First-principles data

We ran r²SCAN-D4/SMD//B3LYP-D4 on the aqueous cleavage of the Si-N bond of Si(NHSiH3)2(OH)-NHSiH3 (a cluster model of silicon nitride) by water (helped by H3PO4) (3 further explicit waters, etchant at 1 mol/L, associative path) (remark: this method missed its lab check) and found that its Gibbs energy of the third intermediate relative to the separated reactants (adduct, 25 °C) is 25.2 kJ/mol, its Gibbs energy of the fourth transition state relative to the separated reactants (2 H transfers, 25 °C) is 21.5 kJ/mol, its Gibbs energy of the fourth intermediate relative to the separated reactants (adduct, 25 °C) is 15.9 kJ/mol, its Gibbs energy of the fifth intermediate relative to the separated reactants (adduct, 25 °C) is 3.2 kJ/mol, its Gibbs energy of the sixth transition state relative to the separated reactants (Si-N breaks, 25 °C) is 21.4 kJ/mol and its Gibbs energy of the product complex relative to the separated reactants (25 °C) is -25.2 kJ/mol.
When Si–N bond cleavage by HF together with H$_3$O⁺ in the silicon nitride cluster model Si(NH$_2$)F$_2$-NHSiH$_3$ in aqueous solution (3 further explicit waters, etchant at 1 mol/L, its parts already together, associative path) is calculated with ωB97M-V/SMD//B3LYP-D4 (remark: this method missed its lab check), the Gibbs energy of the third intermediate relative to the separated reactants (adduct, 25 °C) is -49.7 kJ/mol, the Gibbs energy of the fourth transition state relative to the separated reactants (Si-F forms and 2 H transfers, 25 °C) is -30.2 kJ/mol, the Gibbs energy of the fourth intermediate relative to the separated reactants (adduct, 25 °C) is -98.1 kJ/mol, the Gibbs energy of the fifth transition state relative to the separated reactants (Si-N breaks, 25 °C) is -54.2 kJ/mol and the Gibbs energy of the product complex relative to the separated reactants (25 °C) is -110.4 kJ/mol.
We ran ωB97M-V/C-PCM//B3LYP-D4 on Si-N bond scission by aqueous HF in Si(NH$_2$)$_2$F-NHSiH$_3$ (a model cluster for Si3N4) (3 further explicit waters, etchant at 1 mol/L, associative path) (remark: this method missed its lab check) and found that its Gibbs energy of the third intermediate relative to the separated reactants (adduct, 25 °C) is -77.8 kJ/mol, its Gibbs energy of the fourth intermediate relative to the separated reactants (adduct, 25 °C) is -27.4 kJ/mol, its Gibbs energy of the fifth transition state relative to the separated reactants (H transfer, 25 °C) is -25.2 kJ/mol, its Gibbs energy of the fifth intermediate relative to the separated reactants (adduct, 25 °C) is -42.1 kJ/mol, its Gibbs energy of the sixth transition state relative to the separated reactants (Si-N breaks, 25 °C) is -28.3 kJ/mol and its Gibbs energy of the product complex relative to the separated reactants (25 °C) is -106.8 kJ/mol.
We ran DLPNO-CCSD(T)/CBS//B3LYP-D4 plus ωB97M-V/SMD solvation on the aqueous cleavage of the Si-N bond of Si(NH2)(OH)2-NHSiH3 (a cluster model of silicon nitride) by F⁻ (3 further explicit waters, etchant at 1 mol/L, associative path) (remark: this method missed its lab check) and found that its Gibbs energy of the third intermediate relative to the separated reactants (adduct, 25 °C) is 48.6 kJ/mol and its Gibbs energy of the product complex relative to the separated reactants (25 °C) is 5.1 kJ/mol.
When the aqueous-phase reaction of H$_2$O$_2$ with the yttrium silicate model cluster Y(OH)$_2$(H$_2$O)–OSi(OH)$_3$ that breaks the Y–O bond but preserves the O–O bond (3 further explicit waters, etchant at 1 mol/L, a path on which the metal first binds the new group) is calculated with PBE0-D3(BJ)/SMD//B3LYP-D4 (remark: this method missed its lab check; includes the metal's uptake of water; the metal may hold too few waters; forms with a further bridge, which can be much lower, were left out), the Gibbs energy of the third intermediate relative to the separated reactants (with the bond whole and a new group other than water on the metal, 25 °C) is -29.0 kJ/mol, the Gibbs energy of the fourth transition state relative to the separated reactants (Y-O breaks, 25 °C) is -9.8 kJ/mol and the Gibbs energy of the product complex relative to the separated reactants (25 °C) is -33.0 kJ/mol.
When the cleavage of the Si-N bond in Si(OH)$_3$-NH$_2$ (a Si3N4 model cluster) by aqueous F⁻ (3 further explicit waters, etchant at 1 mol/L, associative path) is calculated with LC-ωPBE-D3(BJ)/SMD//B3LYP-D4 (remark: this method missed its lab check), the Gibbs energy of the third intermediate relative to the separated reactants (adduct, 25 °C) is 12.5 kJ/mol, the Gibbs energy of the fourth transition state relative to the separated reactants (Si-N breaks, 25 °C) is 24.2 kJ/mol and the Gibbs energy of the product complex relative to the separated reactants (25 °C) is -11.5 kJ/mol.
When the cleavage of the Si–O bond by HCl in water for the SiF$_3$-OSiH$_3$ cluster model of SiO$_2$ (3 further explicit waters, etchant at 1 mol/L, its parts already together, associative path) is calculated with ωB97M-V/SMD//B3LYP-D4 (remark: this method missed its lab check), the Gibbs energy of the third intermediate relative to the separated reactants (adduct, 25 °C) is 45.1 kJ/mol, the Gibbs energy of the fourth transition state relative to the separated reactants (Si-O breaks and H transfer, 25 °C) is 75.0 kJ/mol and the Gibbs energy of the product complex relative to the separated reactants (25 °C) is 51.9 kJ/mol.
We ran LC-ωPBE-D3(BJ)/SMD//B3LYP-D4 on the aqueous cleavage of the Si-O bond of SiF3-OSiH3 (a cluster model of SiO2) by water (helped by NH4⁺) (3 further explicit waters, etchant at 1 mol/L, associative path) (remark: this method missed its lab check) and found that its Gibbs energy of the third intermediate relative to the separated reactants (adduct, 25 °C) is 32.8 kJ/mol, its Gibbs energy of the fourth transition state relative to the separated reactants (Si-O breaks, 25 °C) is 46.8 kJ/mol and its Gibbs energy of the product complex relative to the separated reactants (25 °C) is 35.2 kJ/mol.
We ran r²SCAN-D4/SMD//B3LYP-D4 on the aqueous-phase attack of the HF$_2$⁻ ion that cleaves the Si–N bond of Si(NH$_2$)$_2$F-NHSiH$_3$ (a cluster representing silicon nitride) (4 further explicit waters, etchant at 1 mol/L, associative path) (remark: this method missed its lab check) and found that its Gibbs energy of the third intermediate relative to the separated reactants (adduct, 25 °C) is -20.8 kJ/mol, its Gibbs energy of the fourth transition state relative to the separated reactants (H transfer, 25 °C) is -14.2 kJ/mol, its Gibbs energy of the fourth intermediate relative to the separated reactants (adduct, 25 °C) is -14.4 kJ/mol, its Gibbs energy of the fifth transition state relative to the separated reactants (H transfer, 25 °C) is 2.5 kJ/mol, its Gibbs energy of the fifth intermediate relative to the separated reactants (adduct, 25 °C) is 2.6 kJ/mol and its Gibbs energy of the sixth transition state relative to the separated reactants (Si-N breaks, 25 °C) is 8.0 kJ/mol.
We ran ωB97M-V/C-PCM//B3LYP-D4 on the aqueous cleavage of the Si-O bond of SiF3-OGe(OH)3 (a cluster model of SiGe's oxide) by water (helped by H3PO4) (3 further explicit waters, etchant at 1 mol/L, associative path) (remark: this method missed its lab check) and found that its Gibbs energy of the third intermediate relative to the separated reactants (adduct, 25 °C) is 37.3 kJ/mol, its Gibbs energy of the fourth transition state relative to the separated reactants (H transfer, 25 °C) is 45.0 kJ/mol, its Gibbs energy of the fourth intermediate relative to the separated reactants (adduct, 25 °C) is 37.3 kJ/mol, its Gibbs energy of the fifth intermediate relative to the separated reactants (adduct, 25 °C) is 49.6 kJ/mol and its Gibbs energy of the product complex relative to the separated reactants (25 °C) is 46.2 kJ/mol.
When the aqueous cleavage of the Si-N bond of Si(OSiH3)2(NH2)-NHSiH3 (a cluster model of silicon oxynitride) by F⁻ (3 further explicit waters, etchant at 1 mol/L, associative path) is calculated with r²SCAN-D4/SMD//B3LYP-D4 (remark: this method missed its lab check), the Gibbs energy of the third intermediate relative to the separated reactants (adduct, 25 °C) is 20.6 kJ/mol, the Gibbs energy of the fourth intermediate relative to the separated reactants (adduct, 25 °C) is 38.7 kJ/mol, the Gibbs energy of the fifth intermediate relative to the separated reactants (adduct, 25 °C) is 45.1 kJ/mol, the Gibbs energy of the sixth transition state relative to the separated reactants (Si-N breaks, 25 °C) is 46.7 kJ/mol and the Gibbs energy of the product complex relative to the separated reactants (25 °C) is -4.3 kJ/mol.
We ran ωB97M-V/C-PCM//B3LYP-D4 on the Si-O bond-breaking step in wet etching of SiO$_2$ (modeled by the Si(OH)F$_2$-OSi(OH)$_3$ cluster) by liquid water (3 further explicit waters, in pure water, associative path) (remark: this method missed its lab check) and found that its Gibbs energy of the third intermediate relative to the separated reactants (adduct, 25 °C) is 31.4 kJ/mol, its Gibbs energy of the fourth transition state relative to the separated reactants (Si-O breaks, 25 °C) is 34.7 kJ/mol and its Gibbs energy of the product complex relative to the separated reactants (25 °C) is 14.3 kJ/mol.